| compound | symmetry | case | theory | remark | result |
|---|---|---|---|---|---|
| Pt$_{8}$V | - | (110)-oriented slab, about 12 Å thick | PBEsol | - | calculated band gap 0.0 eV |
| Ga6PAs5 | Pmm2 | - | HSE06 | - | calculated widest gap near the Fermi level 1.560 eV; calculated gap between filled and empty levels 1.560 eV |
| BiTe$_{2}$ | C2/m | free-standing 2D crystal, 2 layers | HISS | - | calculated smallest direct gap 1.461 eV; hole mass (harmonic mean over directions) 0.191 m_e |
| (0 1 0)-oriented NiPt$_{2}$Fe$_{3}$ surface | C2/m | 7.9 Å film | PET-OMat-S (machine-learned potential) | - | surface energy 2.1 J/m² |
| Na$_{2}$CsH$_{3}$ | Immm | - | TPSS | - | hole mass (harmonic mean over directions) 1.127 m_e |
| Pd$_{5}$ScTe | P4/mmm | neutral C interstitial, 28-atom cell | OFR2 | - | density of states within about 0.4 eV of the Fermi level 0.449 states/eV per atom |
| (1 0 1)-oriented Cd$_{2}$GeSe$_{4}$ surface | I$\bar{4}$2m | 10.5 Å film | r2SCAN+rVV10 | - | ionization potential 6.1 eV |
| (11$\bar{2}$0)-oriented InAgSe$_{2}$ surface | R$\bar{3}$m | 3.9 Å film | PBEsol | - | electron affinity 3.6 eV |
| (0 1 0)-oriented In$_{2}$CuCa surface | Cmcm | 5.3 Å film | vdW-DF3-opt1 | doubtful: it includes the strain energy of another functional's geometry | surface energy 0.8 J/m² |
| Bi2O2S | Pnnm | - | HSE06 | - | calculated smallest direct gap 2.102 eV |
| Hf6Si2P | P-62m | - | HSE06 | - | calculated band gap 0.0 eV |
| VTi$_{2}$HfN$_{4}$ | P4mm | Mo on the Ti site (site 1 of 2), 1 in 8 | PBEsol | - | density of states within about 0.4 eV of the Fermi level 0.547 states/eV per atom |
| CaAgZn4 | F-43m | - | PBEsol | - | density of states within about 0.4 eV of the Fermi level 0.397 states/eV per atom |
| In5As3Sb2 | C2/m | neutral H interstitial, 30-atom cell, from the pure elements | r2SCAN | - | defect formation energy 0.3 eV |
| (1 0 1)-oriented PtTl$_{2}$Cl$_{4}$Br$_{2}$ surface | I4/mmm | 5.7 Å film | HSE06 | - | surface energy 0.0 J/m² |
| HgP$_{2}$ | P6$_{3}$/mmc | - | PBEsol | - | bulk modulus 31 GPa |
| MoTa$_{7}$ | C2/m | Nb on the Ta site (next to 8 Ta), 1 in 28 | LDA | doubtful: it includes the strain energy of another functional's geometry | substitution energy 0.0 eV |
| ReMo$_{3}$S$_{6}$Te$_{2}$ | P1 | Cl on the S site (site 6 of 6), 1 in 12 | r2SCAN+D3(BJ)-ATM+SOC | doubtful: it includes the strain energy of another functional's geometry | substitution energy 0.6 eV |
| Co$_{2}$AuNaO$_{4}$ | C2/m | - | HSE06 | - | density 7.665 g/cm³; mean distance to the nearest neighbour 1.941 Å; lattice constant a 24.60 Å; lattice constant b 2.887 Å; lattice constant c 4.998 Å; β of the conventional cell 101.2 ° |
| Cu$_{4}$Sc$_{3}$Y | P4/mmm | Zr on the Sc site (site 3 of 3), 1 in 12 | r2SCAN | - | substitution energy 0.3 eV |
| Zn$_{5}$Hg$_{2}$Se$_{2}$Te$_{5}$ | P1 | Al on the Hg site (next to 4 Te), 1 in 4 | HSE06 | - | calculated widest gap near the Fermi level 1.154 eV; calculated gap between filled and empty levels 0.000 eV |
| (1 1 0)-oriented alpha-MnO$_{2}$ surface | - | 6.9 Å film | PBEsol | not the ground state | net moment 1.0 μB per atom |
| TiSnAg$_{2}$S$_{4}$ | Pmn2$_{1}$ | Bi on the Sn site, 1 in 4 | WC | doubtful: it includes the strain energy of another functional's geometry | substitution energy 0.9 eV |
| (0 0 1)-oriented Mo$_{3}$VNb surface | Cmcm | 4.4 Å film | PBEsol | - | density of states within about 0.2 eV of the Fermi level 1.194 states/eV per atom |